Simulation summary

PBEsol run on AuNi2 (Immm) finished: energy of formation = 0.1 eV/atom
LDA run on Ti4VCrC4 (C2/m), -3.6% isotropic strain within the (001) plane finished: density of states within about 0.2 eV of the Fermi level = 0.462 states/eV per atom, energy relative to the unstrained cell = 44.60 meV/atom, mean in-plane stress, positive in tension = -19.94 GPa